DFT results

HSE06 gives a thin (001)-oriented layer of PdAu₂Cu₂Zn₂ (film thickness ~12 Å, plane indexed on the ordered lattice, Cd replacing the outermost Au atoms) (remark: doubtful) a density of states within about 0.2 eV of the Fermi energy of 0.321 states/eV per atom.

PBEsol predicts that Hf3ZrZn2In5 (Pm) has a density of states within about 0.4 eV of the Fermi energy of 0.446 states/eV per atom, a Hill shear modulus of 59.06 GPa, an E_VRH of 148.7 GPa, a max. Γ phonon freq. (computed cell) of 213.0 1/cm, an energy of mixing ΔE_mix (reference states: Zr₄Zn₂In₅ and Hf₄Zn₂In₅, both in space group P2/m) of 2.349 meV atom⁻¹ and an isotropic Poisson ratio (VRH) of 0.259.

PBEsol gives Hf3Ta2AlC2 (Cm) a lattice parameter along the a axis of 5.449 angstrom, a b lattice parameter of 3.144 angstrom, a unit-cell parameter c of 14.75 angstrom, a crystal density of 12.46 g/cm³, an average nearest-neighbor distance ⟨d_NN⟩ of 2.399 angstrom and a mean Al–neighbor distance (12 nearest neighbors) of 3.030 angstrom.

HSEsol predicts that Ca₃FeO₄ (Pm3̄m, #221) has a net spin moment of 0.50 Bohr magnetons per atom.

HSE06 predicts that a (110) film of MgHfZrAg (about 9 Å thick, with Zn for the outermost Ag) has a computed band-gap energy of 0.00 eV.

r2SCAN gives the (010) titanium monosilicide surface (Cmmm, #65) (film thickness 12.4 Å) a work function φ of 3.54 eV.

r²SCAN+SOC gives the (100) Ti₅PdSb₂ surface (I4/mcm, #140) (film thickness 10.4 Å) a computed band-gap energy of 0.00 eV.

r2SCAN gives the (001) Co₂Pt surface (I4₁/amd, #141) (film thickness 5.5 Å) (remark: doubtful: it includes the strain energy of another functional's geometry) a surface formation energy of 1.82 J/m².

MACE-MPA-0+D3(BJ) (machine-learned potential) predicts that a neutral Mo vacancy defect (site 3 of 4) in Mo₄SSe₅Te₂ (P3m1, #156) (36 atoms per supercell, pure elements as reference) has a formation energy E_f of 3.74 eV.

HSEsol+SOC gives YSc₂GaO (Cmcm, #63) (remark: doubtful: it includes the strain energy of another functional's geometry) an energy of mixing ΔE_mix (reference states: Y₃GaO and Sc₃GaO, both in space group Cmcm) of 58.35 meV atom⁻¹.

r2SCAN gives an Y-on-Ca substitution in tetragonal calcium tungstate (25% Y-doped) a total spin moment per cell of 1 Bohr magnetons and a largest single-site spin moment (m_max) of 0.353 Bohr magnetons.

HSE06 gives the (10-10) surface of Cs3Rb2CuSb2 (R-3m) (9.0 Å film) an ionization potential of 1.51 eV.

HSE06 gives the (100) surface of Cs2TeCl4Br2 (I4/mmm) (3.8 Å film) a computed band-gap energy of 3.53 eV.

LDA gives a free-standing 2D crystal of VSnS₂Se₂ (P2/m, #10) (1 ML) a density of states within about 0.2 eV of the Fermi energy of 0.509 states/eV per atom, a spin polarization ratio near the Fermi energy of 2.64 % and a largest single-site spin moment (m_max) of 0.155 Bohr magnetons.

PBEsol predicts that BaNiGa₃ (I4mm, #107) (remark: without LO-TO splitting) has a highest Γ-point phonon frequency of 196 1/cm.

r2SCAN predicts that a Cu-on-Sn substitution in Sn₂TiO₄ (P4₂/mbc, #135) (1 in every 8 substituted) has a unit-cell parameter c of 5.952 angstrom, an average nearest-neighbor distance at the 3-coordinate dopant site of 1.882 angstrom and a volumetric strain based on volume per atom of -1.491 %.

PBEsol predicts that WMo₂Cr (P4mm, #99) has a lowest zone-centre optic mode frequency (negative when imaginary) of 123.1 1/cm.

PBEsol predicts that a neutral Au vacancy defect in SrAuZn₂Sn (I4mm, #107) (25 atoms per supercell, pure elements as reference) has a formation energy E_f of 1.36 eV.

r2SCAN gives Y₁₆Sc₃Al₅O₃₆ (P1, #1) a v_t (polycrystal) of 3.701 km s⁻¹ and an elastic Debye temperature θ_D of 510.4 K.

SevenNet-l3i5 (machine-learned potential) predicts that the (010) honeycomb lithium iridate surface (film thickness 4.2 Å) has a surface formation energy of 1.87 J/m².

r²SCAN+SOC predicts that a Sr-on-La substitution in CaLaPdCu (F4̄3m, #216) (1 in every 8 substituted) (remark: doubtful) has a substitution energy of 0.52 eV.

r2SCAN predicts that Zn substituting for Pd (next to 6 Ag, 4 Pd and 2 Sn) in Pd3Ag2Sn (P2/m) (1 in 12) has a density of states within about 0.4 eV of the Fermi energy of 0.336 states/eV per atom.

PBEsol predicts that ScBi₂AlO₆ (P2₁/c, #14) has a lowest zone-centre optic mode frequency (negative when imaginary) of 60.99 1/cm.

r2SCAN gives ordered RuAl₀.₅Ga₁.₅ (C2, #5) (remark: doubtful: two programs disagree under PBEsol) an energy of mixing ΔE_mix (reference states: RuAl₂ and RuGa₂, both in space group Fddd) of -3.818 meV atom⁻¹.

PET-OMAD-S+D3(BJ) (machine-learned potential) predicts that Cu₂HgGeTe₂S₂ (Pmn2₁, #31) has an incompressibility of 67 GPa.

HSE06 gives HfNbNiSi₂ (C2/m, #12) (remark: doubtful: it includes the strain energy of another functional's geometry) an enthalpy of formation of -0.86 eV atom⁻¹.

HSE06 predicts that the (100) KInTe₂ surface (I4/mcm, #140) (film thickness 12.8 Å) has an average nearest-neighbor distance ⟨d_NN⟩ of 3.029 angstrom, a distance between the top and bottom atomic planes of the slab of 11.87 angstrom and a shortest nearest-neighbor distance of 2.810 angstrom.

HSEsol gives a Sb-on-Cd substitution in AgCuCdSiS₄ (I4̄, #82) (1 in every 4 substituted) a computed E_LUMO − E_HOMO of 0.000 eV.

PBEsol predicts that a Rb-on-K substitution in C14 Laves phase KAg₂ (1 in every 12 substituted) has a density of states within about 0.4 eV of the Fermi energy of 0.298 states/eV per atom.

SevenNet-l3i5 (machine-learned potential) gives Au6Ag5Sn (C2/m) an incompressibility of 109 GPa.

r2SCAN predicts that the (100) MgAgCu surface (P4/nmm, #129) (film thickness 7.6 Å) has a surface formation energy of 1.23 J/m².

r2SCAN gives the (100) Sr₂HfSnO₆ surface (I4/m, #87) (film thickness 11.4 Å) an average nearest-neighbor distance ⟨d_NN⟩ of 2.118 angstrom, a distance between the top and bottom atomic planes of the slab of 10.71 angstrom and a shortest nearest-neighbor distance of 1.920 angstrom.